Simulation summary

Within r2SCAN, the recoil ejection of W from the surface of clean W(110) surface after addition of 10.6 O/nm² (kick along the outward normal to the W atom, which has 10 W-W and 3 W-O bonds to the surface and lies 1.16 Å below the highest atom, 0.85 nm² cell at 0 K) is found to have an average W–W bond distance to the substrate before the kick of 2.92 Å, a mean length of its W–O bonds with the surface prior to the kick of 2.05 Å, a QTAIM charge of the kicked W atom prior to the kick of 0.91 e, a mean Bader charge on the bonded O neighbors before the kick of -1.01 e and a mean Bader charge on the bonded W neighbors before the kick of 0.40 e.